Computed values

r2SCAN+rVV10//rev-vdW-DF2 predicts that CH2CHCH2(a) → CH2CH(a) + CH2(a), CoSi(100), Co/Si termination (remark: the same calculation in rev-vdW-DF2 missed its lab check; the barrier may be too low, as DFT didn't follow the whole path; the slab's lower magnetic state isn't used) has an activation barrier relative to the adsorbed reactant of 1.17 eV.
r2SCAN+rVV10 predicts that an unsupported 6-cation-layer HfO2 (001) slab cleaved from the antipolar Pbca phase (indexed on a 10.0 × 5.2 × 5.0 Å cell, with 2 H2O taken up on each face per 52 Å² cell) (remark: not checked against measurements; sensitive to the arrangement of H; the k-mesh can miss a band edge) has an EA (bulk band edge, higher-vacuum-level surface) of 2.59 eV and a χ (bulk CBM, lower-E_vac side) of 2.20 eV.
optB88-vdW//rev-vdW-DF2 gives SiH3SiH2 adsorbed on the Mo (111) facet (remark: the same calculation in rev-vdW-DF2 missed its lab check; some starts fell apart, so it may be short-lived) an energy of formation from SiH4(g) and H2(g) of -2.65 eV.
optB88-vdW//rev-vdW-DF2 gives Hf5Si3 (P6_3/mcm, #193) an E_form of -0.7 eV/atom. In the lab, Hf5Si3 (P63/mcm) shows a formation enthalpy of -133.5 kcal/mol (298 K).
scalar-relativistic CCSD(T) gives a single gas-phase pair of neutral Sc and Ag atoms (lowest electronic state found, relative to the separate atoms) (remark: not checked against measurements) an interaction energy at a separation of 2.2 Å of -0.286 eV and an interaction energy at a separation of 2.4 Å of -0.933 eV.
r2SCAN+rVV10 gives MeCHO adsorbed on amorphous SiO2 with 4.1 Si-CH3 per nm² (coverage 0.69 per nm², intact) (remark: not checked against measurements; one small patch, and a learned potential made the glass; at best metastable, as a reacted form is lower in r2SCAN+rVV10) an adsorbate binding energy Eb (more negative = stronger binding) of -0.48 eV.
harmonic transition-state theory on optB88-vdW//rev-vdW-DF2 predicts that (CH3)3CNH_ads → (CH3)3CN_ads + H_ads on silicon-terminated tetragonal MoSi2(112) (remark: the same calculation in rev-vdW-DF2 missed its lab check on barriers) has a log10(k1/s⁻¹), forward step, T = 200 °C of -1.6, a log10(k1/s⁻¹), forward step, T = 300 °C of 0.8, a log10(k1/s⁻¹), forward step, T = 400 °C of 2.6 and a base-10 logarithm of the per-site reverse rate constant in s⁻¹ at 300 °C and unit coverages of -1.2.
DFT-PBEsol predicts that a Mn-for-Ti substitution (MnTi) in C54 titanium disilicide (remark: not checked against measurements) has a relaxation volume ΔV_rel of -8.4 Å3, an on-site magnetic moment of the solute of 0.0 μ_B, a difference in total spin moment between the defective and perfect supercells, M(defect) − M(perfect) of 0.0 μ_B, a strain derivative of the formation energy under tensile biaxial strain in the (001) plane of 134 meV/% and a strain derivative of the defect formation energy under uniaxial tension along [100] of 62 meV/%.
DFT-r2SCAN gives a Zn atom (bonded to 5 O; 3.52 Å from the defect) at an O vacancy (charge 0; the missing O was bonded to 2 In and 2 Zn; nearest metals In at 1.4 Å, Zn at 2.0 Å, Zn at 2.0 Å, Zn at 3.3 Å and Ga at 3.3 Å) in a-InGaZnO4 (cooling rate 270 K/ps) (remark: not checked against measurements; a learned potential made the glass; the structure isn't a minimum in HSE06; includes a lasting rearrangement of the glass; with the core hole its sign may differ) an initial-state chemical shift of the Zn 1s binding energy from its mean in the defect-free film of -0.15 eV and an initial-state zinc 1s core-electron binding energy minus that of the same atom without the defect of -0.18 eV.
transition-state theory on optB88-vdW//r2SCAN+rVV10 predicts that bis(ethylcyclopentadienyl)ruthenium adsorbed on OH-terminated 4H-SiC(0001) (one OH per surface Si atom) (0.98 nm² cell, gas at 10 Pa) (remark: not checked against measurements; on the hexagonally stacked one of this polytype's two terraces) has a log10 of the equilibrium fractional coverage by the intact molecule at 250 °C, ignoring reactions of -4.6.
RPBE//rev-vdW-DF2 gives Si-terminated NiSi2(111): SiI3OC(CH3)(CHC(CH3)(O))* -> SiI2OC(CH3)(CHC(CH3)(O))* + I* (remark: a lower, chelated state may have been missed) an activation barrier relative to the adsorbed reactant of 0.66 eV.
DFT-r2SCAN gives a B substitutional (BNb) in niobium (Im-3m, #229) (remark: not checked against measurements) a formation energy above that of the most favorable B site of 1.43 eV.